Calculated properties

- Zr$_2$HfO$_6$ (I4/mmm), at 1.5 GPa: r2SCAN meta-GGA volume change -0.558 %
- WRuIr2 (Pmm2), +1% uniaxial strain along [001]: CHGNet 0.3.0 (machine-learned potential) total energy per atom referenced to zero strain 0.675 meV per atom, uniaxial stress σ (positive in tension) 1.567 GPa
- Cs$_5$RbCl$_6$ (P2/m): PET-MAD-S 1.6 (machine-learned potential) (remark: without LO-TO splitting) ω$_{max}$(Γ) 165 cm-1
- ZrGeO4 (Pmn21): MACE-MPA-0+D3(BJ) (machine-learned potential) G$_H$ 90.52 GPa, Hill-averaged Young's modulus 236.0 GPa, Hill-averaged Poisson ratio 0.304, polycrystalline P-wave velocity 7.594 km/s, polycrystalline shear wave velocity 4.032 km/s, elastic-constant Debye temperature T$_D$ 597.4 K